Calculated properties

BaFeTeO₆ in P312 by a learned potential, on a structure that the potential relaxed and DFT didn't => MLIP-relaxed volume (no DFT relaxation) 14.25 Å³ per atom, formation energy from a machine-learning potential on its own relaxed structure without DFT relaxation -1.825 eV per atom, MLIP energy above competing phases (MLIP-relaxed structure, no DFT relaxation) 23 meV per atom
Hg3GaAsSCl4 in P63mc by HSE06 => calculated bandgap energy 3.56 eV
La₂RhAsTe in P6₃/mmc by PBE => formation enthalpy -1.43 eV per atom
KBiPtHfO₆ in R3 by r2SCAN+rVV10 => magnetic moment 0.00 μ_B/atom
CoMoCl₅ in C2/m by PBE => largest site-resolved magnetic moment 2.28 μ_B, magnetization 0.00 T, ferromagnetic stabilization energy relative to the lowest competing magnetic order -55 meV per magnetic atom
Mn₂CrI₄Br₃ in R3̄m by r2SCAN+rVV10 => magnetic moment 1.30 μ_B/atom
Cu₂Be in Pnma, spin-unpolarized by r2SCAN => average volume per atom 10.2 Å³ per atom
zavaritskite (BiOF) in P4/nmm by r2SCAN+D4 => formation enthalpy -1.99 eV per atom
Eu₃Cu₂P₂N in I4/mmm by r2SCAN (remark: the magnetic order is undecided) => largest site-resolved magnetic moment 6.70 μ_B, magnetization 1.59 T, magnitude of the spin polarization at the Fermi level 93 %, ferromagnetic stabilization energy relative to the lowest competing magnetic order 2 meV per magnetic atom
Mn₂O(PO₄) in C2/c by r2SCAN => largest site-resolved magnetic moment 4.13 μ_B, magnetization 0.00 T, ferromagnetic stabilization energy relative to the lowest competing magnetic order -56 meV per magnetic atom
CsCaBi in Pnma by r2SCAN => magnetic moment 0.00 μ_B/atom
BaAu₂GeSe₄ in I222 by r2SCAN+rVV10 => average volume per atom 27.5 Å³ per atom
Lu₂Pd₂ZnGa in P6̄2m by r2SCAN => magnetic moment 0.00 μ_B/atom
BaMg₂F₆ in P4/mmm by r2SCAN => incompressibility 79 GPa
CrMoO₃ in R3c by r2SCAN => magnetic moment 0.00 μ_B/atom
KMn₃O₆ in Cmcm by r2SCAN+U => density 3.52 g/cm³, energy above the convex hull of competing phases 3 meV per atom
LaBiBr₆ in R3 by PBE => magnetic moment 0.00 μ_B/atom
Ni₂PtO₄ in Cmmm by r2SCAN+U => largest site-resolved magnetic moment 1.69 μ_B, magnetization 0.00 T, ferromagnetic stabilization energy relative to the lowest competing magnetic order -84.3 meV per magnetic atom
AgMg₃InS₅ in C2/m by r2SCAN => average volume per atom 18.6 Å³ per atom
Ti₂B₂Sb in P6̄m2 by PBE => formation enthalpy -0.72 eV per atom
Lu₂NbO₅(OH) in Cc by r2SCAN => average volume per atom 12.0 Å³ per atom
NaV₂Se₄ in Pnnm, double counting: fixed, kelvin: 600 by PBEsol+DMFT at 600 K with a fixed double counting, paramagnetic => mass renormalisation factor within DMFT 1.9, coefficient of the T-linear electronic heat capacity per formula unit in DMFT 22.7 mJ/(mol K²), largest long-lived local moment along one axis in paramagnetic DMFT 0.7 μ_B, largest equal-time local moment ⟨m_z²⟩^(1/2) from dynamical mean-field theory (DMFT) 1.98 μ_B
KBaSb in P-62m by r2SCAN+rVV10 => average volume per atom 40.1 Å³ per atom
Nb3Mn2FeB4 in Pmmn by r2SCAN => formation enthalpy -0.56 eV per atom
potassium hexaiodorhenate(IV) in P2₁/c by r2SCAN+rVV10 => calculated minimum vertical gap between the valence and conduction bands 1.59 eV
K4IrO5 in I4 by r2SCAN => largest site-resolved magnetic moment 1.02 μ_B, magnetization 0.00 T, ferromagnetic stabilization energy relative to the lowest competing magnetic order -9 meV per magnetic atom
rosiaite-type lead metaantimonate by HSE06 => formation enthalpy -1.40 eV per atom
Cs₂RbAu₃ in Immm by HSE06 => calculated minimum vertical gap between the valence and conduction bands 1.46 eV
K2CuVS4 in Fddd by PBE => density 2.58 g/cm³, energy above the convex hull of competing phases 15 meV per atom, cohesive energy 3.89 eV per atom
Co2AlSi2 in P-3m1 by r2SCAN => formation enthalpy -0.45 eV per atom
Fe₉Co₄Si₃ in Fm3̄m by r2SCAN => magnetic moment 1.70 μ_B/atom
CeThN3 in C2/m by r2SCAN => density 9.02 g/cm³, cohesive energy 6.41 eV per atom